Computed values

Task: estimate the PBEsol ΔSCF on r2SCAN+rVV10 geometries result for a Si atom (in H6NSi2; bonded to 3 H and N; one of 2 alike) of reacted trisilylamine (split into H6NSi2 (on Si) and SiH3 (on O)) on dried non-crystalline SiO2 with strained, surface-exposed Si and free OH at an areal density of 1.4 nm⁻² (coverage = 0.69/nm2) (remark: not checked against measurements; one small patch, and a learned potential made the glass; the surface is metastable, as it has a lower form; other products may be lower).
Answer: Si 2p3/2 BE shift from the gas-phase SiH3(NSi2H6) value for Si with bonds to 3 H and N -0.26 eV